First-principles data

the Langmuir–Hinshelwood step RhCl(PF₃)₂* + B* → Rh(PF₃)₂* + BCl* on the (111) surface of Rh precovered with 23.5 B per nm² (1.57 nm² cell) was studied in RPBE//rev-vdW-DF2 (remark: the surface itself rearranges; a bond is so stretched that an adsorbate may be little more than its pieces; the layer rearranges into a higher form than its reference, and a lower one may exist; it may split as it lands; the layer has a lower arrangement that the search missed; the barrier may be far too high, as the path may not begin at the reactant's lowest pose; the search may have missed a lower arrangement of the layer), where its activation barrier from reactants adsorbed at infinite separation equals 1.64 eV.

the reaction Hf(CH3O)(MeCp)2(CH3)* + H* → Hf(CH3O)(MeCp)2* + CH4* on Hf/N-terminated HfN(100) was studied in rev-vdW-DF2 (remark: this method missed its lab check; the barrier may be far too high, as the path may not begin at the reactant's lowest pose), where its activation barrier from reactants adsorbed at infinite separation equals 2.18 eV.